Simulation summary

ZrTi₂Pt₃GeSi₂ (space group Cm)
functional: HSE12s
highest zone-centre vibration of the computed cell: 365.5 cm⁻¹

Be5ZnO6 (space group P31m)
functional: r2SCAN
highest zone-centre vibration of the computed cell: 847.5 cm⁻¹
energy of mixing from BeO and ZnO in the P63mc structure: 38.97 meV/atom

Sr₃La₄O₉ (space group R3)
functional: PBEsol
highest zone-centre vibration of the computed cell: 593.6 cm⁻¹

SnPb3 (space group P-4m2)
functional: PET-MAD-S 1.6 (machine-learned potential)
highest zone-centre vibration of the computed cell: 147.6 cm⁻¹
energy of mixing from Sn and Pb in the Fd-3m structure: 14.36 meV/atom

B4SbAs3 (space group P-43m)
functional: PBEsol
highest zone-centre vibration of the computed cell: 737.9 cm⁻¹
energy of mixing from BAs and BSb in the F-43m structure: 50.19 meV/atom

NbRu2In (space group I4/mmm)
functional: PET-OMAD-S (machine-learned potential)
highest zone-centre vibration of the computed cell: 238.8 cm⁻¹

InAlGa₂O₆ (space group Cm)
functional: HSE06
highest zone-centre vibration of the computed cell: 760.3 cm⁻¹
energy of mixing from InAl3O6 and InGa3O6 in the Cm structure: 4.893 meV/atom

Nb₃Mo (space group C2/m)
functional: PET-OMAD-S (machine-learned potential)
highest zone-centre vibration of the computed cell: 232.4 cm⁻¹